We ran LAK on r2SCAN geometries on an O atom (bonded to 4 In; 2.83 Å from the defect) at interstitial H (charge +1; as a hydroxyl; nearest metals Zn at 2.4 Å, In at 2.6 Å, In at 2.8 Å, In at 2.8 Å and In at 3.4 Å) in amorphous In-Zn oxide (In:Zn = 2:1) (remark: such values missed their lab check; a learned potential made the glass; includes a lasting rearrangement of the glass) and found that its quadrupole coupling C_Q of ¹⁷O is 1.96 MHz.

We ran PBEsol on gallium at the coincidence-lattice interface between Ru(0001) and the O-terminated (0001) face of α-quartz SiO₂ (area per solute 0.82 nm², supercell with 13:4 surface cells, rotation angle 13.9°, in-plane strains in SiO₂ of -0.9% and -0.9%) (remark: not checked against measurements; an idealized interface, with no sites tried inside the SiO2) and found that its segregation energy from a substitutional site in bulk Ru (negative if bound) (most stable site) is -0.90 eV.

When inward migration of C at the Al₃Ta(110) surface with Al termination (starting at the energetically preferred surface site and ending at the preferred site in the first 2.15 Å below the surface, 1.4 C atoms/nm²) is calculated with rev-vdW-DF2 (remark: not checked against measurements), the overall barrier (without zero-point energy) is 1.04 eV and the zero-point correction to the barrier is -0.03 eV.

We ran HSE06 on the vacancy-Ge pair (V_O–Ge_Si) in low quartz (silica) (total spin moment of 1 μB in the +1 charge state and 0 μB in the 0 charge state, with a metastable structure in the +1 charge state) (remark: one charge is never the lowest (negative U); the carrier changes its orbital on the way; from an extrapolated curve; such barriers missed their lab check, and real ones can be far lower) and found that its classical capture barrier from the configuration-coordinate curves (hole capture at charge 0) is 0.04 eV.

When the Zr-C pair (Zr_Al–C_N) in wurtzite aluminum nitride (energetically preferred configuration in each charge state) is calculated with HSE06 (remark: not checked against measurements), the change in formation energy at a hydrostatic volume change of -1.5% (charge +1, Fermi level at the valence band top) is 226 meV, the change in formation energy at a hydrostatic volume change of +1.5% (charge +1, Fermi level at the valence band top) is -219 meV, the change in formation energy at -2% biaxial strain in the (001) plane (charge +1, Fermi level at the valence band top) is 511 meV, the change in formation energy at +2% biaxial strain in the (001) plane (charge +1, Fermi level at the valence band top) is -508 meV, the change in formation energy at -1% strain under uniaxial stress along [100] in the most favourable orientation (charge +1, Fermi level at the valence band top) is 85 meV and the change in formation energy at +1% strain under uniaxial stress along [100] in the most favourable orientation (charge +1, Fermi level at the valence band top) is -90 meV.

When a (V_N + 2H) defect near the interface of Si₃N₄ on the polar surfaces of Al₀.₂₅Ga₀.₇₅N (1.2 Å inside a-Si₃N₄, from interface 1, the metal face (0001) of Al₀.₂₅Ga₀.₇₅N against Si₃N₄) is calculated with r2SCAN (remark: one site in one model; the defect moves or rebonds away from this site; not checked against measurements), the binding energy (positive if bound) relative to 2 separate atoms of interstitial H 5.7 Å into the amorphous Si3N4 (Fermi level at the VBM of Al0.25Ga0.75N) is -1.19 eV and the binding energy (positive if bound) relative to 2 separate atoms of interstitial H 5.7 Å into the amorphous Si3N4 (Fermi level at the CBM of Al0.25Ga0.75N) is -1.37 eV.

When gaseous SnMe(NMe2)2 (name: bis(dimethylamido)(methyl)tin) is calculated with binary-encounter-Bethe (BEB) theory on G0W0 levels//ωB97X-D3(BJ) (remark: this method missed its lab check), the peak total electron-impact ionization cross section is 25.7 Å².

When a Zn atom (bonded to 4 O and 1 H; to 4 O without the defect; 1.73 Å from the defect) at an O vacancy with one H 2.2 Å away (charge -1; as H on metal; the missing O was bonded to 2 Ga and 2 Zn; the metals nearest to the vacant site are Ga at 1.4 Å, Ga at 1.6 Å, Zn at 2.1 Å, Zn at 2.6 Å and Zn at 2.7 Å) in amorphous gallium-zinc oxide (1:1 Ga:Zn) is calculated with LAK on r2SCAN geometries (remark: such values missed their lab check; a learned potential made the glass; metals trap two of the electrons; the sign means little, as η is near 1), the quadrupole coupling C_Q of ⁶⁷Zn is -13.6 MHz.

We ran optB88-vdW//rev-vdW-DF2 on Ni(CH₂CHCH₂)₂* on Al/Ni-terminated NiAl(110) with Ni* preadsorbed at 22.4 nm⁻² (slab area 0.94 × 10⁻¹⁴ cm² per cell) (remark: the same calculation in rev-vdW-DF2 missed its lab check on clean surfaces; the surface itself rearranges; the layer rearranges into a higher form than its reference, and a lower one may exist; an adsorbed state may be short-lived) and found that its adsorption energy (negative if bound) is -3.48 eV.

When Au impurity in hexagonal TaN (tantalum nitride) in P6̄m2 (chemical-potential range limited by precipitation of the pure elements or by vacancies forming spontaneously, without other compounds as competing phases) is calculated with optB86b-vdW on r2SCAN geometries (remark: the same calculation in r2SCAN missed its lab check; may not be converged with the cell's size; this route is in doubt), the equilibrium activation energy of diffusion by N vacancies, from its most stable site (Ta-rich) is 8.86 eV and the equilibrium activation energy of diffusion by N vacancies, from its most stable site (N-rich) is 16.87 eV.

When 4H-SiC (P63mc) doped with 7.6×10²⁰ cm⁻³ Mg (1.56% of the C sublattice) (periodic array of neutral dopants, hexagonal site beside 4 Si, at the undoped r2SCAN lattice, site symmetry m, no SOC) is calculated with r2SCAN (remark: not checked against measurements; another form is close in energy, and other methods may prefer it), the share of the conduction band edge on Mg is 0.9 % and the spin splitting of the conduction band edge (minority minus majority) is 0.050 eV.

When the gas-phase dissociation LaEt3⁻ → LaEt2 + C2H5⁻ is calculated with ωB97M-V//ωB97X-D3(BJ) (remark: not checked against measurements), the dissociation energy at 0 K is 3.13 eV.

When the reaction Y-O + HBr → Y-Br + H-O of one molecule with one Y-O bond in amorphous Y2O3 (at one 2.28 Å bond picked for a low transition state and for a low product, with the attacked Y bonded to 5 O, and the leaving O to 4 Y at angles of 92°, 92° and 132° to the bond) is calculated with r2SCAN+rVV10 (remark: this method missed its lab check on reaction energies; a learned potential made the glass; other bonds change too; the search is unsure in glasses with a metal; the molecule falls apart with no barrier; the attacked bond doesn't fully break; includes a lasting rearrangement of the glass), the reaction energy (from the free gas and the empty glass, negative if favourable) is -1.66 eV.

When the aqueous oxidation of the Si-Ge bond of SiH2-Ge on an edge of a ten-atom cage cut from silicon and capped with H, as on a (100) face, with Si elsewhere (a cluster model of SiGe) by peracetic acid (3 additional explicit water molecules, 1 M etchant, stepwise oxidation, alternative to the lowest pathway found) is calculated with r2SCAN-D4/SMD//B3LYP-D4 (remark: this method missed its lab check; ωB97M-V's barriers for Ge and SiGe are far above those from measured etch rates), the Gibbs energy barrier at 25 °C (largest rise from the reactants or any minimum reached first) is 72.3 kJ/mol.

When an O atom (neighbours Ga at 1.88 Å (which has 4 O), Ga at 1.89 Å (4 O), Ga at 1.91 Å (4 O)) in amorphous gallium-zinc oxide (5:1 Ga:Zn) (sample 5, generated by quenching, no defect introduced) is calculated with r2SCAN ΔSCF (remark: not checked against measurements; a learned potential made the glass), the core-level O 1s binding-energy shift (relative to its element's mean in the defect-free film) is 0.65 eV.

We ran DD-r2SCAN on Si on Al's site next to a vacancy of O in rhombohedral LaAlO3 in R-3c (in its lowest form at each charge) (remark: rough, as the host's stress is far from linear; the pair may not be bound; not checked against measurements) and found that its relaxation volume (charge +3, Fermi level at the valence band top) is -1.3 Å³, its relaxation volume (charge +3, Fermi level at the conduction band bottom) is -5.3 Å³, its slope of the formation energy with tensile biaxial strain in the (001) plane (charge +3, Fermi level at the valence band top) is 57 meV/%, its slope of the formation energy with tensile strain under uniaxial stress along [100] (charge +3, Fermi level at the valence band top, minimum over orientations) is -5 meV/% and its slope of the formation energy with tensile strain under uniaxial stress along [100] (charge +3, Fermi level at the valence band top, maximum over orientations) is 23 meV/%.

We ran r2SCAN on the Sc-Hf pair (Sc_Zr–Hf_Zr) in m-zirconia (charge -1, atom: Hf with 7 O at 2.06 to 2.26 Å, part of the defect) and found that its Bader charge of Hf (ground state) is 2.65 e.

We ran r2SCAN + one-dimensional multiphonon theory with HSE06 coupling on the O-P pair (Oᵢ–P_Si) in beta-silicon nitride (total spin moment of 1 μB in the -2 charge state and 0 μB in the -3 charge state, with a metastable structure in the -2 charge state) (remark: it has rearranged away from the named sites; one charge is never the lowest (negative U); the repulsion is overstated; such values missed their lab check badly, and real capture can be far faster) and found that its direct multiphonon capture cross-section at 300 K (electron capture at charge -2) is 9.2e-22 cm².

We ran r2SCAN on a defect pair of a F interstitial defect and vanadium on the Si site in 4H-silicon carbide (4H structure, charge state +2, at the silicon site coordinated by 4 carbon atoms at 1.88 to 1.89 Å) (remark: such values missed their lab check) and found that its initial-state Si 2p binding-energy shift from the perfect crystal (one atom 3.2 Å from the defect's centre, the higher in value of 2 sorts there) is 1.05 eV, its initial-state Si 2p binding-energy shift from the perfect crystal (mean over 3 atoms 3.3 Å from the defect's centre) is 0.58 eV, its initial-state C 1s binding-energy shift from the perfect crystal (one atom 3.6 Å from the defect's centre) is 0.78 eV and its initial-state Si 2p binding-energy shift from the perfect crystal (one atom 5.0 Å from the defect's centre) is 1.13 eV.

We ran PBEsol on a periodically ordered alloy containing 1 P_Ge per 16 Ge lattice sites in Ge (germanium) in Fd3̄m (modeled as electrically neutral Ge₁₅P in a R3m cell) and found that its mean lattice constant a (of the host's cell) is 5.673 Å.

We ran r2SCAN on an In atom (with a share of the trapped electrons; neighbours O at 2.20, 2.24, 2.25 and 2.26 Å; nearest metal In at 2.98 Å; 2.81 Å from the defect) at interstitial H (charge -1; as a hydroxyl; nearest metals Zn at 2.5 Å, Zn at 2.7 Å, In at 2.8 Å, In at 2.8 Å and In at 2.9 Å) in amorphous indium-zinc oxide (5:1 In:Zn) (remark: not checked against measurements; a learned potential made the glass; it may ionize in a larger cell; metals trap two of the electrons, and in HSE06 such forms are almost never as stable as charge +1; without the cell's charged background, about 0.2 eV higher per unit of positive charge; with the core hole its sign may differ) and found that its initial-state In 1s binding-energy shift (relative to its element's mean in the defect-free film) is 0.95 eV and its initial-state In 1s binding-energy shift (relative to the same atom without the defect) is 0.47 eV.

When an O atom (neighbours Zn at 1.90 Å (which has 4 O), Zn at 1.96 Å (4 O), Zn at 1.96 Å (4 O); 5.65 Å from the defect) at an O vacancy holding one H (charge 0; as H on metal; the missing O was bonded to 2 Ga and 1 Zn; nearest metals Zn at 1.6 Å, Ga at 2.0 Å, Ga at 2.6 Å, Ga at 3.2 Å and Zn at 3.2 Å) in amorphous gallium-zinc oxide (1:2 Ga:Zn) is calculated with r2SCAN (remark: a learned potential made the glass; it may ionize in a larger cell; this form is never the stable one in HSE06), the net s spin on the atom (in its PAW sphere) is 0.005 electrons and the net p spin on the atom (in its PAW sphere) is 0.051 electrons.

When C₂H₄(ads) → 2 CH₂(ads) on RuAl(110) with Al/Ru termination is calculated with harmonic transition-state theory on r2SCAN+rVV10//rev-vdW-DF2 (remark: the same calculation in rev-vdW-DF2 missed its lab check on barriers; the slab's lower magnetic state isn't used), the log10 of the forward rate constant in s⁻¹ (200 °C) is 2.5, the log10 of the forward rate constant in s⁻¹ (300 °C) is 4.4, the log10 of the forward rate constant in s⁻¹ (400 °C) is 5.7, the log10 of the backward rate constant in s⁻¹ (300 °C, per site at unit coverages) is 4.4 and the log10 of the reaction probability per collision from the gas (300 °C) is 0.0.

We ran r2SCAN + harmonic transition-state theory on a vacant N site near the interface of SiO₂ on both polar faces of GaN (5.9 Å into the GaN from interface 2, the N face, (000-1), of GaN against SiO2, total charge +1, reaction: the N vacancy + H2 → 2 H on its cations) (remark: one path at one site in one model; the H2 is bound to the site; only H's modes are counted; no tunnelling; not checked against measurements) and found that its kinetic isotope effect on the reverse rate, hydrogen over deuterium (at 125 °C) is 1.4 and its kinetic isotope effect on the reverse rate, hydrogen over deuterium (at 400 °C) is 1.4.